Simulation summary

| Formula | Case | Method | Remark | Calculated change in the band gap on doping (between the host-like band edges) [eV] |
|---|---|---|---|---|
| 4H-SiC (P63mc) with Pb on 1.56% of the C sites (7.6×10²⁰ cm⁻³) | periodic array of neutral dopants, site beside 4 Si (hexagonal), at the undoped r2SCAN lattice, site symmetry 3m, no spin-orbit coupling | HSE06 on r2SCAN geometries | this method missed its lab check; another form is close in energy, and other methods may prefer it; other states lie between the host-like edges | 0.108 |
| Si$_{3}$Ge:N (P-4m2, [N] = 2.5×10²⁰ cm⁻³, 2.08% of Ge sites) | ordered alloy, periodic array of neutral dopants, at the undoped r2SCAN lattice, site symmetry m, no spin-orbit coupling | LAK on r2SCAN geometries | not checked against measurements; another form is close in energy, and other methods may prefer it; other states lie between the host-like edges | -0.022 |
| cubic BN (F-43m) with O on 3.12% of the N sites (2.7×10²¹ cm⁻³) | periodic array of neutral dopants, at the undoped r2SCAN lattice, no spin-orbit coupling | LAK on r2SCAN geometries | the same calculation in HSE06 missed its lab check | -0.040 |
| InAlP$_{2}$:C (P-4m2, [C] = 6.8×10²⁰ cm⁻³, 6.25% of In sites) | ordered alloy, periodic array of neutral dopants, at the undoped r2SCAN lattice, site symmetry m, no spin-orbit coupling | LAK on r2SCAN geometries | not checked against measurements; another form is close in energy, and other methods may prefer it; other states lie between the host-like edges | 0.017 |
| bulk CdTe (F-43m) in which 6.25% of the cadmium sites are occupied by lithium (impurity density 9.0×10²⁰ cm⁻³) | periodic array of neutral dopants, at the undoped r2SCAN+rVV10 lattice, no spin-orbit coupling | r²SCAN | the same calculation in HSE06 missed its lab check | 0.142 |
| Ge (Fd-3m) with Be on 1.56% of the Ge sites (6.8×10²⁰ cm⁻³) | periodic array of neutral dopants, at the undoped r2SCAN lattice, no spin-orbit coupling, conduction band edge taken at L | TASK on r2SCAN geometries | the same calculation in HSE06 missed its lab check; the band edge that is followed isn't the host's outermost in this method | -0.048 |
| MgZnO$_{2}$ (Pmc2₁) with 12.5% In substitution for Zn (2.6×10²¹ cm⁻³) | ordered alloy, periodic array of neutral dopants, at the undoped r2SCAN lattice, no spin-orbit coupling | r²SCAN | the same calculation in HSE06 missed its lab check | -0.296 |
| bulk AlAs (F-43m) in which 3.12% of the aluminum sites are occupied by cadmium (impurity density 6.8×10²⁰ cm⁻³) | periodic array of neutral dopants, at the undoped r2SCAN lattice, no spin-orbit coupling | LAK on r2SCAN geometries | the same calculation in HSE06 missed its lab check | -0.111 |